Simulation summary

Calculations on CuAgPbTe3 (P1) with HSE06 (remark: doubtful: it includes the strain energy of another functional's geometry) yield an energy of mixing from Cu2PbTe3 and Ag2PbTe3 in the Imm2 structure of -1.007 meV/atom.